{"compound": "4H-SiC", "system": "complex formed by S on the C site and N in an interstitial position (S_C–N_i), 4H polytype, charge 0, spin 1/2, on the hexagonal site of C, about C1 symmetry, nucleus: C with 4 Si at 1.84 to 1.88 Å, 1.84 Å from the atom with the most spin", "method": "r2SCAN on HSE06 geometries", "remark": "this charge is never the stable one", "net spin on the atom (in its Voronoi cell) [electrons]": 0.036}
{"compound": "Si-I", "system": "complex formed by a substitutional Au impurity and a substitutional Se impurity (Au_Si–Se_Si), charge +1, spin 1, about C3v symmetry, nucleus: Se with 3 Si at 2.42 to 2.43 Å and 1 Au at 2.74 Å, part of the defect, 2.74 Å from the atom with the most spin", "method": "PBEsol on HSE06 geometries", "remark": "the ground state is unsure", "net spin on the atom (in its Voronoi cell) [electrons]": 0.020}
{"compound": "HfO2", "space_group": "Pca21", "system": "La on Hf's site next to Zr on Hf's site, charge 0, spin 1/2, about C1 symmetry, nucleus: Hf with 7 O at 2.01 to 2.32 Å, 2.09 Å from the atom with the most spin", "method": "PBEsol on HSE06 geometries", "remark": "a lower, rearranged state exists; the electron may be partly the host's own", "net spin on the atom (in its Voronoi cell) [electrons]": -0.006}
{"compound": "ordered Hf0.5Zr0.5O2", "space_group": "Pc", "system": "complex formed by La on the Zr site and Si on the Hf site (La_Zr–Si_Hf), polar orthorhombic phase, Hf and Zr in alternate (001) planes, charge 0, spin 1/2, about C1 symmetry, nucleus: Si with 4 O at 1.66 to 1.70 Å, part of the defect, 2.81 Å from the atom with the most spin", "method": "DD-PBE0 on HSE06 geometries", "remark": "a lower, rearranged state exists", "net spin on the atom (in its Voronoi cell) [electrons]": -0.002}